First-principles data

When CaPd2P2(112) surface (space group I4/mmm) (top layer P, then CaPd2) is calculated with r2SCAN meta-GGA, the outward relaxation of surface P atoms relative to the slab center is 0.04 angstrom.
We ran r2SCAN meta-GGA on TiW(011) surface (space group Pmmn) (top layer TiW, then TiW) and found that its outward relaxation of surface Ti atoms relative to the slab center is -0.08 angstrom.
We ran r2SCAN+U+rVV10 on Ta2VF12(001) surface (space group P-1) (top layer F, then F, F and Ta) and found that its outward relaxation of surface F atoms relative to the slab center is 0.01 angstrom.
We ran r2SCAN+U on LuTiO3(100) surface (space group Pnma) (top layer 2 O, then Lu) and found that its outward relaxation of surface O atoms relative to the slab center is -0.20 angstrom.